Calculated properties

## Bi₂O₂Se₃Sr₂ [C2/m], (010) slab, 4.1 Å film
HSE12 results
theoretical band gap: 3.36 eV

## Rh3Zn2Al [Cmmm], (010) surface, 6.3 Å film
PBEsol+DMFT results
theoretical band gap: 0.00 eV

## CsCuAs (cesium copper arsenide) [C2/m], (010) slab, 6.2 Å film
HSE06 results
theoretical band gap: 0.39 eV

## chalcopyrite AlLiTe₂, (110) slab, 11.2 Å film
HSE06 results
theoretical band gap: 2.89 eV